Computed values

Calculations on NiSiTa (R-3m, No. 166) with GGA-PBEsol yield a bulk modulus of 188 GPa. With GGA-PBEsol, we obtain for V2Ta3Nb2C7 (R3m) a bulk modulus of 326 GPa. Calculations on BiZr (P2_13, No. 198) with GGA-PBEsol yield a bulk modulus of 102 GPa. Calculations on Cu5Pt2 (C2/c, No. 15) with GGA-PBEsol yield a bulk modulus of 199 GPa. In the lab, CaO3Sn (Pnma) shows a bulk modulus of 163 GPa. Calculations on post-perovskite CaO3Sn with MACE-MPA-0 (machine-learned potential) yield a bulk modulus of 128 GPa. Calculations on Be4Fe3RuSi4 (Imm2, No. 44) with SevenNet-0 (machine-learned potential) yield a bulk modulus of 197 GPa. Calculations on Ag2GaZnZr12 (Fm-3, No. 202) with PET-MAD-S 1.6 (machine-learned potential) yield a bulk modulus of 93 GPa. With MACE-MPA-0+D3(BJ) (machine-learned potential), we obtain for BrClH4Hg2N2 (Pmm2, No. 25) a bulk modulus of 31 GPa.